Calculations on the TaW2(001) surface (space group Fmmm) (thickness t = 20.4 Å) with PBE yield a density of states within about 0.2 eV of the Fermi level of 0.563 states/eV per atom.